{"compound": "unsupported (101) nanosheet comprising 3 cationic layers of t-Hf0.5Zr0.5O2 (P42/nmc)", "system": "indexed with a = 3.6 Å, b = 3.6 Å, c = 5.2 Å, alternating Hf/Zr layers, no adsorbates", "method": "r2SCAN+rVV10", "remark": "not checked against measurements; only metastable; rough", "E(triplet) − E(singlet) [eV]": 4.6}